DFT results

low-cristobalite SiO2(101) carrying 4.9 single (Q³) SiOH groups per 100 Å², reaction La-O-H* + SiCl4 → La-O-SiCl3* + HCl (next cycle's ligand exchange; following O-H* + LaCp3 → O-La(C5H5)2* + CpH and then O-La(C5H5)2* + H2O → O-La(C5H5)(OH)* + CpH and then O-La(C5H5)(OH)* + H2O → O-La(OH)2* + CpH; the grafted La is bonded to two O and two OH of the surface), A_cell = 1.63 nm²
functional: HSE06-D3(BJ)//r²SCAN+rVV10
remark: r2SCAN+rVV10 missed its lab check on barriers; a lower path may exist; the starting surface has a lower form
activation barrier (from an intermediate): 0.57 eV
transition-state energy (relative to the separated reactants): -0.96 eV
reverse barrier (from an intermediate): 0.97 eV
overall barrier (largest rise from any state to a later one, desorption included): 0.82 eV